Computed values

wurtzite aluminum nitride, V_Al–S_N pair, charge +1, spin 3/2, about Cs symmetry, nucleus: Al with 4 N at 1.88 to 1.89 Å, 1.88 Å from the atom with the most spin, mean of 2 alike, the higher in isotropic coupling's size of 2 such / PBEsol on HSE06 geometries (remark: the ground state is unsure) / e²qQ/h of ²⁷Al -2.74 MHz / integrated spin magnetization in the atom's Voronoi volume 0.001 electrons